Computed values

Task: estimate the r2SCAN result for Ba₂GaSn₃ (Pmm2).
Answer: CIE 1976 lightness 73, CIELAB a* (+ red, − green) 1, color parameter b* 4 and metric chroma C*_ab 4

Q: What does r2SCAN give for Zr₅Al (P4/mmm)?
A: The CIE 1976 lightness is 79, the CIELAB a* (+ red, − green) is 1, the color parameter b* is 4 and the metric chroma C*_ab is 4.

Task: estimate the r2SCAN result for Ti5Ta5Si6 (Amm2).
Answer: CIE 1976 lightness 78, CIELAB a* (+ red, − green) -2, color parameter b* 3 and metric chroma C*_ab 4

Task: estimate the r2SCAN+rVV10 result for Th₅PSe₄ (I4/mmm).
Answer: CIE 1976 lightness 80, CIELAB a* (+ red, − green) 2, color parameter b* 44 and metric chroma C*_ab 44

Task: estimate the r2SCAN result for SrRu₂Ga₂B (P4/mmm).
Answer: CIE 1976 lightness 70, CIELAB a* (+ red, − green) -3, color parameter b* 3 and metric chroma C*_ab 5

Task: estimate the r2SCAN+rVV10 result for LaIrSb₂ (Cmmm).
Answer: CIE 1976 lightness 74, CIELAB a* (+ red, − green) 0.00, color parameter b* 2 and metric chroma C*_ab 2

Task: estimate the r2SCAN result for Hf4AlC3 (P63/mmc).
Answer: CIE 1976 lightness 76, CIELAB a* (+ red, − green) 0.00, color parameter b* 8 and metric chroma C*_ab 8

Q: What does r2SCAN+rVV10 give for LaYCu₂Bi₄ (P4mm)?
A: The CIE 1976 lightness is 77, the CIELAB a* (+ red, − green) is 0.00, the color parameter b* is -2 and the metric chroma C*_ab is 2.

Task: estimate the r2SCAN result for Zr₂Zn₁₅Al₂ (R3̄m).
Answer: CIE 1976 lightness 80, CIELAB a* (+ red, − green) 2, color parameter b* -2 and metric chroma C*_ab 3

Task: estimate the r2SCAN result for La₂Au₄GaSi₃ (P4̄m2).
Answer: CIE 1976 lightness 76, CIELAB a* (+ red, − green) -2, color parameter b* -1 and metric chroma C*_ab 2

Q: What does r2SCAN give for Cu₅ZnGe (C2/c)?
A: The CIE 1976 lightness is 84, the CIELAB a* (+ red, − green) is 2, the color parameter b* is 9 and the metric chroma C*_ab is 9.

Q: What does r2SCAN give for Ca₂PtGe₃ (Fmmm)?
A: The CIE 1976 lightness is 72, the CIELAB a* (+ red, − green) is -7, the color parameter b* is 0.00 and the metric chroma C*_ab is 7.

Q: What does r2SCAN give for ScMgAg (Pnma)?
A: The CIE 1976 lightness is 82, the CIELAB a* (+ red, − green) is 1, the color parameter b* is 10 and the metric chroma C*_ab is 10.

Q: What does r2SCAN give for PdIn₂ (Fddd)?
A: The CIE 1976 lightness is 84, the CIELAB a* (+ red, − green) is 0.00, the color parameter b* is 2 and the metric chroma C*_ab is 2.

Q: What does r2SCAN give for Y₂TaIr₄Ge₃ (P4̄m2)?
A: The CIE 1976 lightness is 71, the CIELAB a* (+ red, − green) is 2, the color parameter b* is -2 and the metric chroma C*_ab is 2.

Q: What does r2SCAN give for Ba₂Pt₄InAs₃ (P4̄m2)?
A: The CIE 1976 lightness is 76, the CIELAB a* (+ red, − green) is -2, the color parameter b* is 14 and the metric chroma C*_ab is 14.